Simulation summary

Q: What does r2SCAN+rVV10 give for the reaction P-O + NH3 → P-NH2 + H-O of one molecule with one P-O bond in phosphosilicate glass (P/Si molar ratio 0.125, simulated as Si$_{32}$P$_4$O$_{74}$) (at the top of the barrier, for one 1.58 Å bond picked for a low TS, first shell of attacked P: 4 O, of leaving O: 2 P, angle at that O: 132°) (remark: the glass is a bond-switching model)?
A: The P(attacked)–O(leaving) distance is 2.20 Å, the P···N separation of the attacked centre and the guest molecule's N is 1.81 Å, the distance between the attacking molecule's nitrogen and the transferring hydrogen is 1.03 Å and the d(O_leaving–H_transferred) is 2.15 Å.

Task: estimate the r2SCAN+rVV10 result for the reaction P-O + H2 → P-H + H-O of one molecule with one P-O bond in amorphous Si$_{28}$B$_6$P$_4$O$_{75}$ (BPSG, 3 B : 2 P : 14 Si) (product structure for a typical bond of length 1.56 Å, where the P under attack has 4 O neighbors and the departing O has 1 P and 1 Si, at 143° to the bond) (remark: the glass is a bond-switching model).
Answer: P(attacked)–O(leaving) distance 2.84 Å, P–H distance (attacked atom to the molecule's attacking atom) 1.38 Å, distance of the transferred hydrogen from the incoming molecule's attacking hydrogen 3.64 Å and d(O_leaving–H_transferred) 0.99 Å